First-principles data

Formula; Symmetry; Case; Functional; Unit-cell parameter c [Å]; Theoretical density [g cm⁻³]; Average nearest-neighbor distance [Å]; Shortest O nearest-neighbour distance [Å]; Maximum distance from O to its first-shell neighbors [Å]; Average transverse strain [%]
tetragonal ordered Ba0.5Sr0.5TiO3; P4mm; +2.4% [100] uniaxial strain; PBE; 8.077; 5.369; 2.085; 1.814; 2.033; -0.863